Calculated properties

Sc$_7$Ge$_2$Te$_2$ (Imm2, No. 44), uniaxial strain ε = -0.75% along [001] / DFT (r2SCAN) / maximum first-shell bond length around tellurium 3.044 Å / average strain perpendicular to the loading direction 0.218 %
In5Ga3Te8 (Pm), +0.5% biaxial strain in the (001) plane / DFT-PBEsol / maximum first-shell bond length around tellurium 3.443 Å / out-of-plane strain normal to (001) -0.141 %
HfSnS$_2$Te$_2$ (Imma, No. 74) / DFT (r2SCAN) / maximum first-shell bond length around tellurium 2.911 Å
HfPt$_2$Se$_4$Te$_2$ (Cm, No. 8), (001) plane strained biaxially by +1% / r²SCAN+D3(BJ) / maximum first-shell bond length around tellurium 2.918 Å / out-of-plane strain normal to (001) -1.262 %